Simulation summary

When FeMnCsO6 (P-31m) (on the lattice of CsMnOsO6) is calculated with BEEF-vdW (remark: doubtful), the total magnetic moment per atom is 0.43 μB per atom. We ran HSE12s on ZrCo2Si2 (I4/mmm) (-3% uniaxial strain along [100]) and found that its density of electronic states g(E) within roughly 0.2 eV on either side of the Fermi level is 0.278 states/eV per atom. When Fe2Mn2Ge2N (C2/m) is calculated with PBEsol, the total magnetic moment per atom is 0.60 μB per atom. We ran PBEsol on Fe2Pt2PdMn2Ni (C2/m) and found that its density of electronic states g(E) within roughly 0.2 eV on either side of the Fermi level is 1.062 states/eV per atom, its spin polarization near the Fermi level is -31.04 %, its arithmetic mean of the Voigt and Reuss shear moduli is 83.03 GPa, its Young's modulus (Voigt–Reuss–Hill average) is 214.8 GPa, its maximum local spin moment is 3.245 Bohr magnetons and its isotropic Poisson ratio (VRH) is 0.294. We ran vdW-DF2 on Al2CuCo2IrMn2 (P-4m2) (P-4m2 order with 100% unlike pairs) and found that its theoretical energy gap is 0.00 eV. When OsMnSi2 (P2_1) is calculated with OFR2, the density of electronic states g(E) within roughly 0.2 eV on either side of the Fermi level is 0.654 states/eV per atom, the spin polarization near the Fermi level is 2.07 % and the maximum local spin moment is 2.398 Bohr magnetons. We ran MACE-MPA-0 (machine-learned potential) on Be2HgSeTe2 (C222) and found that its average volume per atom is 22.5 A^3/atom. When seleninyl fluoride (Pca2_1) is calculated with r2SCAN+D3(BJ), the E_f is -1.46 eV per atom. When SnLa3N2 (I4/mmm) (at 3 GPa) is calculated with AM05, the average volume per atom is 23.4 A^3/atom. When Co2CaP2 (I4/mmm) is calculated with PBEsol+DMFT, the highest long-lived on-site d-electron moment in the paramagnetic (PM) phase is 0.312 Bohr magnetons, the largest instantaneous d-electron local moment is 1.375 Bohr magnetons and the quasiparticle mass renormalisation is 1.543. When Mg2Fr4Se3S (Cm) is calculated with r²SCAN, the theoretical energy gap is 2.46 eV. We ran AM05 on Fe5ZrSc4 (P4/mmm) and found that its total magnetic moment per atom is 0.48 μB per atom.